Calculated properties

When the Cl-vacancy pair (Cl_{O}–V_{Al}) in sapphire (aluminium oxide) (charge +1, spin 1/2, about C1 symmetry, nucleus: Al with 6 O at 1.81 to 2.01 Å, 1.92 Å from the atom with the most spin) is calculated with PBEsol on HSE06 geometries (remark: the ground state is unsure; the isotropic part lacks core polarization), the isotropic ²⁷Al hyperfine coupling a is -12.9 MHz and the axial ²⁷Al hyperfine coupling b (A∥ = a + 2b) is 0.59 MHz.